Calculations on Ba4PtSi3 [Pmm2] with DFT-r2SCAN yield a number of electrons in occupied 5p states per Ba atom of 6.0, a barycentre of the filled part of the Ba 5p band referenced to the Fermi energy of -14.19 eV, a number of electrons in occupied 5d states per Pt atom of 9.3, a barycentre of the filled part of the Pt 5d band referenced to the Fermi energy of -3.39 eV, a number of electrons in occupied 3p states per Si atom of 3.6 and a barycentre of the filled part of the Si 3p band referenced to the Fermi energy of -2.30 eV.
With r2SCAN+rVV10, we obtain for C12H8Cl2N4Ni [Fdd2] a number of electrons in occupied 1s states per H atom of 0.7, an occupied H 1s band center relative to the valence band maximum of -6.47 eV, a number of electrons in occupied 3p states per Cl atom of 5.6 and an occupied Cl 3p band center relative to the valence band maximum of -2.11 eV.
Calculations on Rh6CuIn5 [Cmmm] with DFT-r2SCAN yield a number of electrons in occupied 4d states per Rh atom of 8.5, a barycentre of the filled part of the Rh 4d band referenced to the Fermi energy of -2.28 eV, a number of electrons in occupied 3d states per Cu atom of 9.7, a barycentre of the filled part of the Cu 3d band referenced to the Fermi energy of -2.15 eV, a number of electrons in occupied 5s states per In atom of 1.0 and a barycentre of the filled part of the In 5s band referenced to the Fermi energy of -6.76 eV.
With r2SCAN+rVV10, we obtain for Li(XeF2)3(AsF6) [P21] a number of electrons in occupied 2p states per F atom of 5.5 and an occupied F 2p band center relative to the valence band maximum of -2.32 eV.
With DFT-r2SCAN, we obtain for Eu3Al2Ge4 (europium aluminum germanide) [C2/m] a number of electrons in occupied 4s states per Ge atom of 1.3, a barycentre of the filled part of the Ge 4s band referenced to the Fermi energy of -8.76 eV, a number of electrons in occupied 4p states per Ge atom of 2.9 and a barycentre of the filled part of the Ge 4p band referenced to the Fermi energy of -2.80 eV.
With r2SCAN+rVV10, we obtain for C2H10F7N2Ta [C2/c] a number of electrons in occupied 2p states per N atom of 4.1, an occupied N 2p band center relative to the valence band maximum of -5.44 eV, a number of electrons in occupied 1s states per H atom of 0.6, an occupied H 1s band center relative to the valence band maximum of -4.82 eV, a number of electrons in occupied 5d states per Ta atom of 2.0 and an occupied Ta 5d band center relative to the valence band maximum of -3.58 eV.
Calculations on Sr2Zn7 intermetallic [R-3m] with DFT-r2SCAN yield a number of electrons in occupied 3d states per Zn atom of 10 and a barycentre of the filled part of the Zn 3d band referenced to the Fermi energy of -7.42 eV.
Calculations on C6H5O2N [P-1] with r2SCAN+rVV10 yield a number of electrons in occupied 2p states per N atom of 3.6 and an occupied N 2p band center relative to the valence band maximum of -3.86 eV.
Calculations on C4H4Al2Br6N2 [P21/c] with r2SCAN+rVV10 yield a number of electrons in occupied 1s states per H atom of 0.6, an occupied H 1s band center relative to the valence band maximum of -6.10 eV, a number of electrons in occupied 4p states per Br atom of 5.4 and an occupied Br 4p band center relative to the valence band maximum of -1.17 eV.
Calculations on ZrNi6Zn5 intermetallic [P2/m] with DFT-r2SCAN yield a number of electrons in occupied 4d states per Zr atom of 3.6, a barycentre of the filled part of the Zr 4d band referenced to the Fermi energy of -3.03 eV, a number of electrons in occupied 3d states per Ni atom of 9.0, a barycentre of the filled part of the Ni 3d band referenced to the Fermi energy of -2.00 eV, a number of electrons in occupied 3d states per Zn atom of 10 and a barycentre of the filled part of the Zn 3d band referenced to the Fermi energy of -7.48 eV.
With r2SCAN+U, we obtain for Tb2ZnMnO6 (terbium zinc manganese oxide) [P21/c] a number of electrons in occupied 2p states per O atom of 5.0 and an occupied O 2p band center relative to the valence band maximum of -2.24 eV.
With r2SCAN+rVV10, we obtain for MgMn3Te4 (magnesium manganese telluride) [P-4m2] a number of electrons in occupied 3d states per Mn atom of 5.4, an occupied Mn 3d band center relative to the valence band maximum of -2.64 eV, a number of electrons in occupied 5s states per Te atom of 1.8, an occupied Te 5s band center relative to the valence band maximum of -10.37 eV, a number of electrons in occupied 5p states per Te atom of 5.1 and an occupied Te 5p band center relative to the valence band maximum of -1.90 eV.
With r2SCAN+rVV10, we obtain for CsAuS3 (cesium gold sulfide) [C2/c] a number of electrons in occupied 5p states per Cs atom of 6.0, an occupied Cs 5p band center relative to the valence band maximum of -7.96 eV, a number of electrons in occupied 5d states per Au atom of 9.6, an occupied Au 5d band center relative to the valence band maximum of -3.10 eV, a number of electrons in occupied 3p states per S atom of 4.4 and an occupied S 3p band center relative to the valence band maximum of -3.08 eV.
Calculations on Y2Fe2B2CN [P4mm] with DFT-r2SCAN yield a number of electrons in occupied 2p states per C atom of 3.3, a barycentre of the filled part of the C 2p band referenced to the Fermi energy of -2.93 eV, a number of electrons in occupied 2p states per N atom of 4.1 and a barycentre of the filled part of the N 2p band referenced to the Fermi energy of -4.55 eV.
With r2SCAN+rVV10, we obtain for SbH2Cl6 [C2/c] a number of electrons in occupied 5s states per Sb atom of 1.6, an occupied Sb 5s band center relative to the valence band maximum of -9.00 eV, a number of electrons in occupied 5p states per Sb atom of 2.1, a number of electrons in occupied 1s states per H atom of 0.4, an occupied H 1s band center relative to the valence band maximum of -5.78 eV and a number of electrons in occupied 3p states per Cl atom of 5.3.
Calculations on GdBCO [Pmmm] with DFT-r2SCAN yield a number of electrons in occupied 5p states per Ba atom of 5.9, a barycentre of the filled part of the Ba 5p band referenced to the Fermi energy of -10.87 eV, a number of electrons in occupied 5d states per Gd atom of 1.2, a barycentre of the filled part of the Gd 5d band referenced to the Fermi energy of -3.58 eV, a number of electrons in occupied 4f states per Gd atom of 7.1 and a barycentre of the filled part of the Gd 4f band referenced to the Fermi energy of -3.07 eV.
Calculations on CaMgRu2Ge2 [P4mm] with DFT-r2SCAN yield a number of electrons in occupied 4d states per Ru atom of 7.7, a barycentre of the filled part of the Ru 4d band referenced to the Fermi energy of -2.07 eV, a number of electrons in occupied 4s states per Ge atom of 1.5, a barycentre of the filled part of the Ge 4s band referenced to the Fermi energy of -8.90 eV, a number of electrons in occupied 4p states per Ge atom of 3.2 and a barycentre of the filled part of the Ge 4p band referenced to the Fermi energy of -3.05 eV.
With DFT-r2SCAN, we obtain for Mg14CuSb (magnesium copper antimonide) [P-6m2] a number of electrons in occupied 3d states per Cu atom of 9.9, a barycentre of the filled part of the Cu 3d band referenced to the Fermi energy of -2.82 eV, a number of electrons in occupied 5s states per Sb atom of 1.9, a barycentre of the filled part of the Sb 5s band referenced to the Fermi energy of -9.78 eV, a number of electrons in occupied 5p states per Sb atom of 4.7 and a barycentre of the filled part of the Sb 5p band referenced to the Fermi energy of -3.48 eV.
Calculations on silver phosphate [Pmn21] with DFT-r2SCAN yield a number of electrons in occupied 4d states per Ag atom of 9.9, an occupied Ag 4d band center relative to the valence band maximum of -2.05 eV, a number of electrons in occupied 3p states per P atom of 1.1, an occupied P 3p band center relative to the valence band maximum of -6.00 eV, a number of electrons in occupied 2p states per O atom of 5.1 and an occupied O 2p band center relative to the valence band maximum of -3.88 eV.
Calculations on Ba2IrNSe [P4/mmm] with r2SCAN+rVV10 yield a number of electrons in occupied 4p states per Se atom of 5.3 and a barycentre of the filled part of the Se 4p band referenced to the Fermi energy of -2.05 eV.
With DFT-r2SCAN, we obtain for Sr3ZnIn2 intermetallic [Cmmm] a number of electrons in occupied 3d states per Zn atom of 10, a barycentre of the filled part of the Zn 3d band referenced to the Fermi energy of -7.20 eV, a number of electrons in occupied 5s states per In atom of 1.7, a barycentre of the filled part of the In 5s band referenced to the Fermi energy of -5.13 eV, a number of electrons in occupied 5p states per In atom of 2.8 and a barycentre of the filled part of the In 5p band referenced to the Fermi energy of -1.19 eV.
With DFT-r2SCAN, we obtain for Ti4Fe7Ge6 (titanium iron germanide) [Im-3m] a number of electrons in occupied 4p states per Ge atom of 3.2 and a barycentre of the filled part of the Ge 4p band referenced to the Fermi energy of -3.77 eV.
With DFT-r2SCAN, we obtain for ScPd2ZnAl2 intermetallic [P-3m1] a number of electrons in occupied 3d states per Sc atom of 1.9, a barycentre of the filled part of the Sc 3d band referenced to the Fermi energy of -2.08 eV, a number of electrons in occupied 4d states per Pd atom of 9.3, a barycentre of the filled part of the Pd 4d band referenced to the Fermi energy of -3.96 eV, a number of electrons in occupied 3d states per Zn atom of 9.9 and a barycentre of the filled part of the Zn 3d band referenced to the Fermi energy of -7.82 eV.
With DFT-r2SCAN, we obtain for La2PdSn2 [C2/m] a number of electrons in occupied 5d states per La atom of 2.0, a barycentre of the filled part of the La 5d band referenced to the Fermi energy of -2.13 eV, a number of electrons in occupied 4f states per La atom of 0.2, a barycentre of the filled part of the La 4f band referenced to the Fermi energy of -1.54 eV, a number of electrons in occupied 4d states per Pd atom of 9.3 and a barycentre of the filled part of the Pd 4d band referenced to the Fermi energy of -3.16 eV.